{"compound": "hydroxylated (101) face of α-cristobalite SiO2 with 4.9 OH nm⁻² present as single silanols", "system": "band of the skeletal bend at CH bonded to two C and Hf (mixed with the bend of CH bonded to two C and Hf; skeletal bend at Hf bonded to five C and three O; the higher in wavenumber of 2 such; 2 modes per cell) at the reacting site before the step O-Hf(C5H5)(OH)2* + H2O → O-Hf(OH)3* + CpH (earlier: HfCp(NMe2)3 binds at O-H and loses NMe2 as HNMe2, then H2O replaces the grafted group's NMe2 with OH, releasing HNMe2 (twice)), cell area 1.6 nm²", "method": "PBEsol", "remark": "such values missed their lab check in r2SCAN+rVV10", "intensity-weighted mean harmonic frequency [cm⁻¹]": 829}